Ca2CrTc2O12 (P21) / r2SCAN / atomic volume 16.7 Å³ per atom